## Co1 Ge1 O1 S1 (P2_1/m, No. 11)
r²SCAN+rVV10 results
remark: has imaginary modes
minimum phonon frequency (negative if imaginary): -207 cm^-1
frequency of the highest phonon mode: 672 cm^-1
highest zone-centre LO frequency: 640 cm^-1

## NdTa3O9 (P21/m)
r2SCAN meta-GGA results
remark: has imaginary modes
minimum phonon frequency (negative if imaginary): -55 cm^-1
frequency of the highest phonon mode: 964 cm^-1

## BiInO2 (P63/mmc)
r2SCAN meta-GGA results
remark: has imaginary modes
minimum phonon frequency (negative if imaginary): -50 cm^-1

## Bi1 F11 Mo2 (Ibam, No. 72)
r²SCAN+U results
remark: has imaginary modes
minimum phonon frequency (negative if imaginary): -40 cm^-1
frequency of the highest phonon mode: 656 cm^-1

## Al2 B2 Na2 O7 (P-31c, No. 163)
r2SCAN meta-GGA results
remark: has imaginary modes
minimum phonon frequency (negative if imaginary): -71 cm^-1
frequency of the highest phonon mode: 1413 cm^-1
highest zone-centre LO frequency: 1413 cm^-1

## beta-V2O(PO4) (I4_1/amd, No. 141)
r²SCAN+U results
remark: has imaginary modes
minimum phonon frequency (negative if imaginary): -51 cm^-1

## LaPd2F11 (I4/mcm)
r2SCAN meta-GGA results
remark: has imaginary modes
minimum phonon frequency (negative if imaginary): -63 cm^-1
frequency of the highest phonon mode: 691 cm^-1
highest zone-centre LO frequency: 690 cm^-1

## Pb6S5 (C2/m)
r²SCAN+rVV10 results
remark: has imaginary modes
minimum phonon frequency (negative if imaginary): -51 cm^-1

## Ca1 Ga2 Te4 (I-4, No. 82)
r²SCAN+rVV10 results
remark: has imaginary modes
minimum phonon frequency (negative if imaginary): -27 cm^-1
frequency of the highest phonon mode: 238 cm^-1
highest zone-centre LO frequency: 238 cm^-1

## Bi2O3 (P42/nmc)
r2SCAN meta-GGA results
remark: has imaginary modes
minimum phonon frequency (negative if imaginary): -36 cm^-1
frequency of the highest phonon mode: 675 cm^-1
highest zone-centre LO frequency: 658 cm^-1

## LaGa6 (P4/nbm)
r2SCAN meta-GGA results
remark: has imaginary modes
minimum phonon frequency (negative if imaginary): -60 cm^-1
frequency of the highest phonon mode: 270 cm^-1

## CrGeAsO (Pmc21)
r2SCAN meta-GGA results
remark: has imaginary modes
minimum phonon frequency (negative if imaginary): -189 cm^-1
frequency of the highest phonon mode: 556 cm^-1

## BaBiBSe4 (C2/m)
r²SCAN+rVV10 results
remark: has imaginary modes
minimum phonon frequency (negative if imaginary): -46 cm^-1
frequency of the highest phonon mode: 804 cm^-1
highest zone-centre LO frequency: 804 cm^-1

## O8 S2 Sn1 Sr1 (P-3, No. 147)
r2SCAN meta-GGA results
remark: has imaginary modes
minimum phonon frequency (negative if imaginary): -83 cm^-1
frequency of the highest phonon mode: 1208 cm^-1
highest zone-centre LO frequency: 1208 cm^-1

## Ag5 Cu1 F8 (R3m, No. 160)
r2SCAN meta-GGA results
remark: has imaginary modes
minimum phonon frequency (negative if imaginary): -111 cm^-1

## Gd2 O7 Ti2 (Cmc2_1, No. 36)
r2SCAN meta-GGA results
remark: has imaginary modes
minimum phonon frequency (negative if imaginary): -77 cm^-1
frequency of the highest phonon mode: 885 cm^-1
highest zone-centre LO frequency: 885 cm^-1

## tetragonal double perovskite Sr2CdWO6
r2SCAN meta-GGA results
remark: has imaginary modes
minimum phonon frequency (negative if imaginary): -85 cm^-1
frequency of the highest phonon mode: 839 cm^-1

## Ag1 La1 O8 W2 (P-1, No. 2)
r2SCAN meta-GGA results
remark: has imaginary modes
minimum phonon frequency (negative if imaginary): -16 cm^-1
frequency of the highest phonon mode: 917 cm^-1
highest zone-centre LO frequency: 917 cm^-1

## Au1 Ba1 Sc1 Se3 (Cmcm, No. 63)
r²SCAN+rVV10 results
remark: has imaginary modes
minimum phonon frequency (negative if imaginary): -36 cm^-1
frequency of the highest phonon mode: 250 cm^-1
highest zone-centre LO frequency: 250 cm^-1

## Ba2Ca2Bi2S (I4/mmm)
r²SCAN+rVV10 results
remark: has imaginary modes
minimum phonon frequency (negative if imaginary): -30 cm^-1
frequency of the highest phonon mode: 389 cm^-1
highest zone-centre LO frequency: 389 cm^-1

## Fe1 Mn1 Te2 (P-4m2, No. 115)
r²SCAN+rVV10 results
remark: has imaginary modes
minimum phonon frequency (negative if imaginary): -22 cm^-1
frequency of the highest phonon mode: 248 cm^-1
highest zone-centre LO frequency: 248 cm^-1

## Pt3 Y5 (P6_3/mcm, No. 193)
r2SCAN meta-GGA results
remark: has imaginary modes
minimum phonon frequency (negative if imaginary): -34 cm^-1
frequency of the highest phonon mode: 221 cm^-1

## K2OsO2Cl4 (I4/mmm)
r2SCAN meta-GGA results
remark: has imaginary modes
minimum phonon frequency (negative if imaginary): -37 cm^-1
frequency of the highest phonon mode: 958 cm^-1

## As4 Si1 Te7 (P-3m1, No. 164)
r²SCAN+rVV10 results
remark: has imaginary modes
minimum phonon frequency (negative if imaginary): -74 cm^-1